## K2SrAsS4 (P1)
r2SCAN+rVV10 results
d_NN(As–S): 2.16 Å
d_NN(Sr–S): 2.83 Å
d_NN(K–S): 3.04 Å

## Sr3Mg4Ag4 (Immm, No. 71)
DFT (r2SCAN) results
electric field gradient V_zz at Mg: -0.54 ×10²¹ V/m²
asymmetry parameter of the electric field gradient at Mg: 0.21
magnitude of C_Q(Mg): 2.58 MHz
highest ν_NQR(Mg): 0.768 MHz

## MgNi5Al6 (Cmmm, No. 65)
DFT (r2SCAN) results
interband ε_2 at 3 eV: 11
interband ε_2 at 5 eV: 13

## Co2CrIn (Fm-3m, No. 225)
DFT (r2SCAN) results
unscreened plasma energy of the conduction electrons: 2.82 eV
first (lowest) plasmon energy: 14.05 eV
solar absorptivity of the opaque material: 47 %
T_lum (film thickness 10 nm): 23 %
mean imaginary part of the interband dielectric function from 800 to 2500 nm: 30

## SrPd3P (P4/nmm, No. 129)
DFT (r2SCAN) results
interband ε_2 at 0.5 eV: 29
interband ε_2 at 0.75 eV: 24
interband ε_2 at 1 eV: 23
interband ε_2 at 1.25 eV: 18
interband ε_2 at 1.5 eV: 21
interband ε_2 at 2 eV: 18

## K2NiPuO6 (I4/mmm, No. 139)
r2SCAN+U results
m(Ni): 1.11 μB
m(Pu): 1.20 μB

## Rh2Ir3Cu (C2/c, No. 15)
DFT (r2SCAN) results
unscreened plasma energy of the conduction electrons: 4.09 eV
minimum unscreened plasma energy over polarizations: 3.37 eV
plasmonic figure of merit −ε′/ε″ at 633 nm: 0.89
solar absorptivity of the opaque material: 21 %
T_lum (film thickness 10 nm): 11 %
spectral width of the hyperbolic regime: 0.00 eV

## Cs4SBrF (P21/m, No. 11)
r2SCAN+rVV10 results
electron band mass: 0.48 m₀

## Ca2In2S5 (P-3m1)
r2SCAN+rVV10 results
energy above hull (E_hull): 40 meV/atom
cohesive energy of the solid: 4.28 eV/atom
calculated density: 3.48 g/cm^3

## calcium pyroselenite (Pbca, No. 61)
r2SCAN shifted to the HSE06 gap results
index of refraction along a at a wavelength of 589 nm: 1.79
refractive index for 589 nm light polarised parallel to the b-axis: 1.92
c-axis refractive index at 589 nm: 1.93

## Sr3Mn2TaO9 (P-3m1)
r2SCAN+U results
per-atom electron population of the occupied Mn(3d) states: 4.8
DOS-weighted average of E − E_VBM over occupied Mn 3d states: -4.58 eV
per-atom electron population of the occupied Ta(5d) states: 2.4
DOS-weighted average of E − E_VBM over occupied Ta 5d states: -5.14 eV
per-atom electron population of the occupied O(2p) states: 5.1
DOS-weighted average of E − E_VBM over occupied O 2p states: -3.51 eV

## La6RhIr (P-31c, No. 163)
DFT (r2SCAN) results
N(E_F): 1.19 per eV per atom